DFT results

Within r2SCAN+U, Mg$_{7}$PtMo$_{16}$O$_{32}$ [No. 1] is found to have a ρ of 5.86 g/cm^3 and an energy above the convex hull of competing phases of 71 meV/atom.

Within r²SCAN, the (103) SrMn$_{2}$As$_{2}$ surface [No. 139] is found to have a surface energy per unit area of 0.64 J m-2.

MnFeCo$_{2}$ [No. 123] was studied in r²SCAN, where its crystal elongation from the Wulff construction equals 1.04, its flatness of the Wulff polyhedron equals 1, its Wulff-averaged surface energy equals 2.67 J m-2, its 5 nm particle formation energy equals 0.032 eV atom⁻¹ and its particle sphericity from the Wulff construction equals 0.98.

Within r²SCAN, the (210) L12 NdPt$_{3}$ surface is found to have a work function of 3.84 eV.